First-principles data

Task: estimate the GFN1-xTB (tight binding) result for NbMoSe3S (space group P3m1, No. 156) (-1.5% biaxial strain in the (0001) plane).
Answer: volume 17.7 Å³ per atom

Q: What does GGA-PBE give for GeSc2Se2Te2 (space group Imm2)?
A: The volume is 26.8 Å³ per atom.